First-principles data

Q: What does PET-OMat-S (machine-learned potential) give for HgAu₂SiSSe₃ [Cm, No. 8] (remark: doubtful: it relaxed to a cell whose proportions differ from the given one's by over 8%)?
A: The mean atomic volume is 27.1 Å^3/atom.

Q: What does PBEsol give for GaCo₃ [Pm3̄m, No. 221]?
A: The mean atomic volume is 11.0 Å^3/atom.

Q: What does MACE-MPA-0 (machine-learned potential) give for LaNpAu4Ge4 [Cmmm]?
A: The mean atomic volume is 20.9 Å^3/atom.

Q: What does PBEsol give for HfAgGe2 [P4/nmm]?
A: The mean atomic volume is 17.3 Å^3/atom.

Task: estimate the r²SCAN result for MgAg2GeTe4 [I-42m].
Answer: mean atomic volume 32.0 Å^3/atom

Task: estimate the r²SCAN result for Ti5N [C2/c].
Answer: mean atomic volume 15.0 Å^3/atom

Task: estimate the rigid-ion Morse (force field) result for Sr3CaO4 [Pm-3m].
Answer: mean atomic volume 16.2 Å^3/atom

Task: estimate the HISS result for Hf2Bi3Sb3 [Cm].
Answer: mean atomic volume 25.9 Å^3/atom

Q: What does rigid-ion Morse (force field) give for CaSr₂BaO₄ [P4/mmm, No. 123]?
A: The mean atomic volume is 17.2 Å^3/atom.

Task: estimate the PBEsol result for NiCu₂O₃ [Pmmn, No. 59] (remark: not the ground state).
Answer: mean atomic volume 9.7 Å^3/atom

Q: What does r²SCAN give for Sn3GeSi9C [Cm]?
A: The mean atomic volume is 21.1 Å^3/atom.

Task: estimate the PET-MAD-S 1.6 (machine-learned potential) result for Cd₅STe₃Se [Cm, No. 8].
Answer: mean atomic volume 25.6 Å^3/atom